Calculated properties

PdSn$_3$ in Cmce, #64; DFT-LDA; density of states within about 0.4 eV of the Fermi level 0.379 states/eV per atom
Sr$_2$NiO$_3$Cl in P4/nmm, #129; AM05; density of states within about 0.4 eV of the Fermi level 0.409 states/eV per atom; spin polarisation near the Fermi level 6.34 %; largest spin moment on one atom 0.585 μB